Calculated properties

- BaSnS2 (P21/c): r2SCAN meta-GGA heat of formation -1.5 eV/atom
- Sr(N$_{3}$)Br (P2$_{1}$/m): HSE06 hybrid DFT heat of formation -0.7 eV/atom
- Fe$_{4}$Co$_{3}$ (R-3m): r2SCAN meta-GGA heat of formation -0.2 eV/atom
- LiZr$_{2}$Si$_{2}$ (P4/mbm): DFT (PBE) heat of formation -0.7 eV/atom